Crystal, Space group, System, Theory, Remark, Result
C4 Hf1 Mo1 Ti2, C2/m, -, DFT-HSE06, -, volume per atom 10.5 Å3/atom
ordered Hf0.5Ti0.5O2, Pmmn, -, DFT-PBEsol, doubtful, harmonic average of the effective mass of holes over crystal directions 1.103 m₀
Cd1 Mg6 Rh8 Zn1, Cmmm, -, optPBE-vdW, -, density of electronic states g(E) within roughly 0.4 eV on either side of the Fermi level 0.815 states/eV per atom
Ba1 Cu1 Ga1 Pd1, R3m, -, DFT-r2SCAN, -, unit cell dimension a 4.375 Å; c 16.92 Å; crystal density 6.699 g/cm³; ⟨dNN⟩ 2.707 Å
C6ClI2N3O6, C2, -, HSE06+D3(BJ), -, calculated minimum direct band gap 3.147 eV
As1 Bi1 La2, Fd-3m, -, DFT-PBEsol, -, volume per atom 31.7 Å3/atom
VCrP, P-31m, -, DFT-PBEsol, -, min. optical phonon freq. at Γ (imag. as negative) 84.42 cm^-1
C2H4N2S2, P21/c, at 3 GPa, DD-r2SCANH, -, calculated VBM–CBM gap 3.89 eV
UPtGa5, P4/mmm, -, DFT-PBEsol, not the ground state; doubtful, net magnetic moment μ 0.12 Bohr magnetons per atom
Al2 Hf1 Mg1 O6, R3, -, DFT-r2SCAN, -, heat of formation -3.41 eV atom⁻¹
Cd3 Se2 Sn2 Te3, C2/m, -, TASK, -, calculated VBM–CBM gap 0.00 eV
Fe7 Sn1, I4/mmm, -, HSE03, -, net magnetic moment μ 2.41 Bohr magnetons per atom
orthorhombic Bi2Se3, -, "under uniaxial strain of +1.5% in the [010] direction, other dimensions fixed", PET-OMat-S (machine-learned potential), -, "energy difference ΔE with respect to the unstrained lattice 1.278 meV atom⁻¹; σ (uniaxial, tension positive) 0.873 GPa"
O3 Sn1 Zr1, P4mm, +0.5% uniaxial strain parallel to [110], rSCAN, -, calculated VBM–CBM gap 1.57 eV
Cs2 Pd1 Se2, Immm, -, DFT-PBEsol, -, heat of formation -0.91 eV atom⁻¹
Bi2 Ca1 O8 Sn1, Cmmm, -, MACE-MPA-0+D3(BJ) (machine-learned potential), -, volume per atom 13.9 Å3/atom
Ag1 Al1 Cd2 Se4, Cm, -, DFT-r2SCAN, -, average distance from the Al site to its 4 nearest neighbors 2.451 Å
Ga1 In1 K2 Te4, C2, -, MS-PBEl, doubtful: it includes the strain energy of another functional's geometry, heat of formation -0.71 eV atom⁻¹
Bi2 Ni1 Ti6, P-62m, -, DFT (LDA), -, density of electronic states g(E) within roughly 0.2 eV on either side of the Fermi level 0.926 states/eV per atom
As2 Si1 Zr6, P-62m, -, DFT-r2SCAN, -, bulk modulus B0 134 GPa
Bi2 O9 Si3, P6_3/m, at a pressure of 8 GPa, HLE17, -, harmonic average of the effective mass of holes over crystal directions 1.519 m₀
Ta3NbRu4, I4/mmm, -0.8% uniaxial strain along [110], rev-vdW-DF2, -, density of electronic states g(E) within roughly 0.2 eV on either side of the Fermi level 0.816 states/eV per atom
Cd1 K2 O4 Ti1, I-4, shear strain of +2.25% between the [001] and [110] directions, DFT-PBEsol, doubtful, harmonic average of the effective mass of holes over crystal directions 5.522 m₀
α-P3N5, C2/c, -, DFT-PBEsol, -, arithmetic mean of the Voigt and Reuss shear moduli 85.04 GPa; Hill Young's modulus EH 211.9 GPa; Poisson's ratio νH in the Hill approximation 0.246; polycrystalline P-wave velocity 9.619 km s⁻¹; aggregate shear-wave velocity VS 5.582 km s⁻¹